DFT results

| Compound | Symmetry | Method | Result |
|---|---|---|---|
| CaTi(BO3)2 | No. 148 | r²SCAN | splitting of the top two valence bands 0.29 eV |
| Ag4TiSe4 | No. 121 | r2SCAN+rVV10 shifted to the HSE06 gap | calculated energy difference ΔE (absorption onset minus band gap) 0.47 eV; photon energy at which the direct absorption coefficient reaches 10 μm⁻¹ 2.64 eV; optical absorption coefficient for vertical transitions at a wavelength of 589 nm 0.00 per μm; ideal solar cell efficiency η (thickness L = 0.5 μm, direct absorption) 11.0 % |
| EuIn4 | No. 12 | r²SCAN | magnetization M 1.42 μB/atom |
| ScNiPtZn | I-4m2 | r²SCAN | atomic volume 14.6 Å³ per atom |
| Li4SeO5 | No. 15 | r²SCAN | elastic constant C11 161 GPa; elastic constant C12 53.7 GPa; elastic constant C13 22.3 GPa; elastic constant C22 106 GPa; elastic constant C23 61.7 GPa; elastic constant C33 133 GPa |
| Ti4WAl3 | P4/mmm | r²SCAN | minimum Ti–Al interatomic distance 2.73 Å; minimum Ti–W interatomic distance 2.73 Å |
| PuSb2 | No. 64 | r2SCAN+rVV10 | ΔHf -0.72 eV/atom |
| NaPr2RuO6 | P21/c | r²SCAN | bulk/shear modulus ratio 2.06; P-wave velocity VP 5.65 km/s; vt 3.06 km/s; mean sound velocity vm 3.42 km/s; characteristic Debye temperature Θ 432 K; κ_min 1.2 W/mK |